Simulation summary

formula  symmetry  system  functional  remark  result
rearranged form of bare monoclinic ZrO2(001), after adsorbing 2.8 HCl per nm²  -  removal of one surface atom as H2O(g), 1.07 nm² cell  r²SCAN+rVV10  not checked against measurements; a rebuilt layer, which a real surface needn't reach; an upper bound  E_removal (easiest site found, any ligands from the surface) 2.05 eV
initially bare InP(110), after adsorbing 8.2 HCl per nm²  -  1.47 nm² cell  HSE06//r²SCAN+rVV10  a rebuilt layer, which a real surface needn't reach; r2SCAN+rVV10 missed its lab check on level shifts  valence band edge of the top half of the slab, referenced to the vacuum level -6.22 eV; CBM of the slab's upper half vs. vacuum -3.91 eV
Al4Sb3As  P-43m  K on Al's site, an ordered alloy  r²SCAN+rVV10  the spin is unsure  unpaired electron number in the q = +1 state 1; unpaired electron number in the q = -1 state 1; unpaired electron number in the q = -2 state 0.0; local magnetic moment on the K atom in charge state +1, within its PAW sphere 0.03 Bohr magnetons; local magnetic moment on the K atom in charge state -1, within its PAW sphere 0.02 Bohr magnetons
HF2⁻ cleavage of Si-O in Si(CH2CH2CF3)(OH)2-OSiH3(aq), a cluster model of a low-κ film or a silane monolayer  -  associative pathway, 3 additional explicit waters, etchant concentration 1 mol/L  B3LYP-D4/C-PCM  this method missed its lab check  ΔG at 25 °C from the lower to the upper of the two points defining the ωB97M-V barrier 65.8 kJ mol⁻¹
diamond cubic Si  Fd-3m  Pt on Si's site next to interstitial F, net spin 0 μB at charge +1 and 1 μB at charge 0, in a metastable form at charge 0  HSE06  it has rearranged away from the named sites; such values missed their lab check  emission FWHM at 0 K for electron capture in charge state +1 0.08 eV; emission FWHM at 0 K for hole capture in charge state 0 0.09 eV
3C-silicon carbide  -  substitutional Co on the Si site (CoSi), 3C polytype, charge -2, spin 3/2, about Td symmetry, nucleus: C with 3 Si at 1.82 Å and 1 Co at 2.02 Å, 2.02 Å from the atom with the most spin, mean of 4 alike  DD-PBE0 on HSE06 geometries  -  isotropic HFCC for ¹³C -1.44 MHz; ¹³C anisotropic hyperfine parameter b (A∥ = a + 2b) 2.25 MHz; atomic spin population (Voronoi partitioning) 0.067 electrons
alpha-quartz SiO2  P3221  As on Si's site next to C on O's site, net spin 0 μB at charge -1 and 1 μB at charge -2, in a metastable form at charge -1  HSE06  it has rearranged away from the named sites; one charge is never the lowest (negative U); the pair isn't bound at some charges  ΔQ (-1/-2) 5.53 amu^½ Å; max. atomic displacement, -1/-2 0.46 Å
reaction CoCp2* → Co(cyclo[CCHCHCHCH])(Cp)* + H* on Al/Co-terminated CoAl(110)  -  -  harmonic transition-state theory on rev-vdW-DF2  this method missed its lab check on barriers; an adsorbate's ring lies on the surface, and has nearly left its metal  log10 of the reverse rate coefficient in s⁻¹ per surface site at 300 °C, for unit coverages of the reacting species -3.4
Zr in place of one Ru atom 0.3 Å below the Ru(10-11) surface  -  -  rev-vdW-DF2  -  height h of Zr above the top atoms of the bare surface 0.20 Å; off-site displacement of Zr 0.53 Å; shortest d(Zr–Ru) 2.58 Å; Bader net atomic charge Q(Zr) 1.36 e; maximal displacement magnitude among host atoms 0.12 Å
2H-tungsten diselenide  -  substitutional Nb on the W site neighboring substitutional O on the Se site (NbW–OSe), 2H polytype, at the measured lattice, charge -1, Cs symmetry, local vibrational mode: the 2nd highest of 5  r²SCAN  -  proportion of the vibrational mode's kinetic energy localised on the oxygen of the defect 0.95; angle between the c axis and the displacement of the defect O atom 90 deg
layered hexagonal (held flat) AlN with Ca on 8.33% of the cation sites and Ti on 8.33% of the cation sites  -  clamped to the wurtzite phase's (0001) plane at 0% biaxial strain, one quasi-random Al40Ca4Ti4N48 cell  r²SCAN+rVV10  -  average AIM (Bader) charge of Al 2.52 e; average AIM (Bader) charge of Ca 1.35 e; average AIM (Bader) charge of Ti 2.05 e; average AIM (Bader) charge of N -2.38 e
amorphous InGaZnO_x (In/Ga/Zn molar ratio 1/3/6)  -  O atom (bonded to 1 In and 4 Zn; 3.61 Å from the defect) at interstitial H (charge +1; as a hydroxyl; nearest metals Ga at 2.4 Å, Ga at 2.5 Å, Zn at 2.6 Å, Zn at 2.7 Å and Ga at 2.9 Å)  HSE06 on r²SCAN geometries  such values missed their lab check; a learned potential made the glass  ¹⁷O quadrupolar coupling constant C_Q 1.26 MHz
amorphous ternary oxide containing indium and zinc in a mole ratio of 1 to 2  -  O atom (neighbours Zn at 2.01 Å (which has 4 O), Zn at 2.03 Å (5 O), In at 2.05 Å (4 O), In at 2.25 Å (4 O); 2.44 Å from the defect) at an O vacancy (charge 0; the missing O was bonded to 4 In; nearest metals In at 1.7 Å, In at 1.8 Å, In at 2.5 Å, Zn at 2.9 Å and In at 2.9 Å), spectrum broadened by 1 eV, photon energies calibrated using the experimental ZnO peak  r²SCAN with a full core hole  not checked against measurements; a learned potential made the glass; includes a lasting rearrangement of the glass  absolute height of the 1st of 4 peaks in the oxygen K-edge absorption spectrum 0.72 Mb; peak absorption cross section at the oxygen K edge (2nd peak out of 4) 0.78 Mb; O K-edge XANES intensity at the top of peak 3 of 4 (as a cross section) 0.78 Mb; photoabsorption cross-section σ at O K-edge peak 4 of 4 0.55 Mb
amorphous ternary oxide containing indium and gallium in a mole ratio of 2 to 1  -  Ga atom (bonded to 5 O; 2.78 Å from the defect) at interstitial H (charge -1; as a hydroxyl; nearest metals In at 2.6 Å, In at 2.6 Å, In at 2.6 Å, Ga at 2.8 Å and In at 2.9 Å)  HSE06 on r²SCAN geometries  such values missed their lab check; a learned potential made the glass; it may ionize in a larger cell; metals trap two of the electrons, and in HSE06 such forms are almost never as stable as charge +1  nuclear quadrupole coupling constant C_Q of ⁷¹Ga -6.8 MHz
clean GaAs(110) surface after addition of 8.9 Cl/nm²  -  recoil ejection of GaCl3 from the surface, one run with GaCl3 recoiling as a unit at an initial 0.6829 eV along the outward normal, bound to the surface by 1 Ga–Cl bond, its Ga starting 1.78 Å below the uppermost atom, 1.35 nm² supercell at 0 K  r²SCAN molecular dynamics  -  perpendicular kinetic energy E_⊥ of GaCl3 at 60.88 fs 0.54 eV; perpendicular kinetic energy E_⊥ of GaCl3 at 136.79 fs 0.34 eV; perpendicular kinetic energy E_⊥ of GaCl3 at 226.1 fs 0.23 eV; perpendicular kinetic energy E_⊥ of GaCl3 at 333.27 fs 0.16 eV; perpendicular kinetic energy E_⊥ of GaCl3 at 471.7 fs 0.10 eV
HfO2 with an interfacial layer of SiO2 on Si0.75Ge0.25(001) strained to match silicon  -  O atom (bonded to 1 Si at 1.62 Å and 1 Sb at 2.02 Å with an angle of 151°; bonded to the added Sb; at the Si0.75Ge0.25/SiO2 interface at the channel's upper face) at a Si dangling bond (backed by one Ge, one O and one Si) with Sb in place of the Si (charge 0; 0.3 Å into the Si0.75Ge0.25 from the Si0.75Ge0.25/SiO2 interface at the channel's upper face) in a stack  PBEsol ΔSCF on HSE06 geometries  atoms' shifts narrowly missed their lab check; one small model of the interface; the alloy is an ordered stand-in  XPS binding-energy shift of O 1s from the same atom's defect-free value -0.88 eV; ΔE_B^initial(O 1s) vs. the same atom without the defect -0.46 eV; ΔE_B^final(O 1s), screening term only, vs. the same atom without the defect -0.42 eV
corundum (alumina)  -  substitutional Mg on the Al site neighboring substitutional N on the O site (MgAl–NO), charge -1, spin 1/2, about C1 symmetry, nucleus: Al with 1 N at 1.88 Å and 5 O at 1.88 to 1.97 Å, 1.88 Å from the atom with the most spin  HSE06  the isotropic part lacks core polarization  smallest-magnitude principal value of the ²⁷Al hyperfine tensor -23.4 MHz; intermediate-magnitude principal value of the ²⁷Al hyperfine tensor -27.6 MHz; principal ²⁷Al hyperfine coupling of largest magnitude -28.0 MHz
ZrSi2  Cmcm  Cl trapped at a vacancy of Zr, Cl next to 3 Zr and 7 Si, host Si displaced off the lattice sites, including the vacancy's formation, Cl taken from Cl2 gas, removed Zr referred to the pure element  RPBE on rescaled r²SCAN geometries  not checked against measurements  E_sol (no ZPE) 5.26 eV; dissolution energy with r2SCAN zero-point correction 5.28 eV
dissociation of adsorbed NH3 into adsorbed NH2 and H on the Ir(211) surface precovered with 1.6 MeCp ligands per nm²  -  simulation cell of 1.82 nm² in the surface plane  rev-vdW-DF2  this method missed its lab check on clean surfaces' barriers; the clean surface's cell may differ in width  difference in gas-referenced transition-state energy between the covered and clean surfaces (covered − clean) 0.31 eV
amorphous ternary oxide containing indium and zinc in a mole ratio of 2 to 1  -  O atom (neighbours Zn at 1.97 Å (which has 4 O), In at 2.15 Å (4 O), In at 2.22 Å (6 O), In at 2.34 Å (6 O); 2.69 Å from the defect) at an O vacancy (charge +2; the missing O was bonded to 3 In; nearest metals In at 2.0 Å, In at 2.5 Å, In at 3.4 Å, In at 3.5 Å and In at 3.7 Å), spectrum broadened by 1 eV, photon energies calibrated using the experimental ZnO peak  r²SCAN with a full core hole  such values missed their lab check; a learned potential made the glass  O K-edge onset energy (σ = 0.25 Mb) 531.02 eV; intensity-weighted mean energy of the O K-edge absorption (528–548 eV) 538.01 eV; oxygen K-edge absorption peak energy (1st of 2 peaks) 534.7 eV; O K-edge photoabsorption peak location (no. 2 of 2) 536.7 eV
Si52N56H16 model of Si-rich a-SiN:H with 13% hydrogen content  -  reaction Si-Si + NH3 → Si-NH2 + H-Si of one molecule with one Si-Si bond, at one 2.6 Å bond selected for low transition-state energy, attacked Si coordinated by 2 N and 2 Si, leaving Si by 1 N and 3 Si, its other bonds at 109°, 112° and 126° to the breaking bond  PBE0-D3(BJ) on r²SCAN+rVV10 geometries  the glass is a bond-switching model; a higher saddle may lie on the way  calculated transition-state band gap at Γ 3.42 eV
the reaction Al(acac)(CH3)2* → Al(CH3)2* + acac* on Al/Ru-terminated RuAl(110)  -  acac: acetylacetonate  RPBE//rev-vdW-DF2  -  forward activation barrier from the adsorbed reactant 1.14 eV; E_TS relative to the gas-phase reactant 1.19 eV
Cl-substituted α-MoO3(010) (initially bare, 1.5 O replaced per nm², 2 Cl per replaced O)  -  lateral cell area of 1.29 nm²  r²SCAN+rVV10  a rebuilt layer, which a real surface needn't reach; the slab may be too thin  mean Bader charge per added chlorine atom bonded to 1 Mo -0.45 e; d_Cl-Mo (avg.), added Cl bound to 1 Mo 2.295 Å
gas-phase dissociative electron attachment e⁻ + TaCl4(hfac) → TaCl4⁻ + hfac  -  hfac: hexafluoroacetylacetonato  ωB97M-V//ωB97X-D3(BJ)  not checked against measurements; a ground state's spin is unsure  thermochemical onset at 0 K 2.20 eV
H-covered Si0.5Ge0.5(100) surface (2×1, 1 H on each dimer atom)  -  etch step (*Ge)2(*SiH)Ge• + Cl2(g) → (*Ge)2(*SiH)GeCl + Cl(g) (the dangling bond taking Cl from Cl2), periodic slab with a lateral area of 1.22 nm²  r²SCAN+rVV10  this method missed its lab check on barriers; no saddle was found; one random arrangement of the alloy; semilocal DFT tends to lower or remove radicals' barriers; the barrier from the intact adsorbed state is unknown  forward barrier from the starting geometry of the path 0.00 eV
CoCl adsorbed on Si-terminated CoSi2(111) precovered with 6.3 I per nm²  -  1.12 nm² cell  optB88-vdW//rev-vdW-DF2  the same calculation in rev-vdW-DF2 missed its lab check on clean surfaces; the layer has a lower arrangement that the search missed  formation energy, ΔE_form, using solid Co, HCl gas and H2 gas as references -0.94 eV; change in adsorbate binding energy from the clean surface (positive = weakened, negative = strengthened) 0.24 eV
complexation reaction [Co(C2H3O2)2(H2O)4] + C2H3O2⁻ → [Co(C2H3O2)3(H2O)3]⁻ + H2O in water  -  ligand, in any protonation state: acetate  r²SCAN-D4/SMD//B3LYP-D4 with 12 explicit outer waters  the same calculation in ωB97M-V/SMD missed its lab check; the method's mean absolute error on like measurements is 2.9 log units  base-10 logarithm of the binding constant K at 25 °C 1.4
diamond-cubic germanium  Fd-3m, #227  Ga on a lattice site neighboring S on a lattice site (GaGe–SGe), total magnetic moment 1 μB for q = 0 and 0 μB for q = -1  HISS  it has rearranged away from the named sites; one vibration describes it poorly; such barriers missed their lab check, and real ones can be far lower  classical electron trapping barrier from configuration-coordinate potential energy curves, defect charge 0 before capture 0.04 eV
amorphous In-Ga-Zn oxide (In:Ga:Zn = 3:2:1)  -  Zn atom (bonded to 4 O; 3.21 Å from the defect) at an O vacancy holding one H (charge -1; as H on metal; the missing O was bonded to 1 In, 1 Ga and 1 Zn; nearest metals In at 1.7 Å, Ga at 1.8 Å, Ga at 2.7 Å, Ga at 3.1 Å and In at 3.7 Å)  LAK on r²SCAN geometries  such values missed their lab check; a learned potential made the glass; metals trap two of the electrons, and in HSE06 such forms are almost never as stable as charge +1; includes a lasting rearrangement of the glass  C_Q (e²qQ/h) of ⁶⁷Zn 17.4 MHz
gas-phase bond fission of SbH2(NiPr2) yielding SbH(NiPr2) + H  -  -  CCSD(T)//ωB97X-D3(BJ)  not checked against measurements  bond dissociation energy at 0 K 2.59 eV
pristine Rh(111)  -  ordered monolayer of the alkyne C14H26 (R-C≡CH → RCC* + ½ H2, R = dodecyl)  r²SCAN+rVV10 on rev-vdW-DF2 geometries  not checked against measurements; a small difference, which magnifies errors  reaction energy ΔE_r per molecule inserted into the monolayer (from 4.02 to 4.60 molecules/nm², negative if downhill) -2.5 eV; reaction energy ΔE_r per molecule inserted into the monolayer (from 4.60 to 5.36 molecules/nm², negative if downhill) -2.0 eV
Ge dangling-bond center with three Ge-O back bonds near the interface of nitrided GeO2 on (001)-oriented Ge  -  5.1 Å into the amorphous GeO2 from interface 1, total charge 0, reaction: Ge• + HF → Ge-F + H  HISS  one path at one site in one model; the released atom ends up bonded, not free; an end point may not be fully relaxed; more than one step, with one saddle converged; not checked against measurements  energy of the transition state with respect to the neutral dangling bond plus free HF 1.58 eV